Computed values

a-InGaZnO4 (cooling rate 270 K/ps), Zn atom (bonded to 4 O; to 5 O without the defect; 2.42 Å from the defect) at an O vacancy (charge +2; the missing O was bonded to 1 In, 2 Ga and 1 Zn; nearest metals Ga at 2.1 Å, In at 2.2 Å, Ga at 2.3 Å, Zn at 2.4 Å and Ga at 3.6 Å) by HSE06 on r2SCAN geometries (remark: such values missed their lab check; a learned potential made the glass) → zinc-67 quadrupolar coupling C_Q 18.5 MHz